Computed values

| formula | space group | theory | result | observed |
|---|---|---|---|---|
| trigonal Ba₃HgTa₂O₉ | P-3m1 | r2SCAN meta-GGA | enthalpy of formation -2.89 eV atom⁻¹ | - |
| chalcopyrite lithium indium telluride | - | HSE06 hybrid DFT | calculated min. direct gap 2.31 eV | band gap 1.5 eV (tetragonal, direct) |
| triclinic AlNbO₃ | P-1 | r2SCAN meta-GGA | total magnetic moment per atom 0.00 Bohr magnetons per atom | - |
| ZnAlON | R3m | r2SCAN meta-GGA | modulus of rigidity (G) 85 GPa; elastic modulus 221 GPa | - |